DFT results

LAK on r2SCAN geometries run on amorphous InGaZnO4 of low density (5.24 g/cm³), In atom (bonded to 6 O; 3.74 Å from the defect) at an O vacancy holding one H (charge -1; as H on metal; the missing O was bonded to 1 In, 1 Ga and 1 Zn; nearest metals In at 1.5 Å, Ga at 1.7 Å, Zn at 1.9 Å, Zn at 3.4 Å and Zn at 3.4 Å) (remark: such values missed their lab check, which had only other elements; a learned potential made the glass; metals trap two of the electrons, and in HSE06 such forms are almost never as stable as charge +1) finished: quadrupole coupling C_Q of ¹¹⁵In = 163 MHz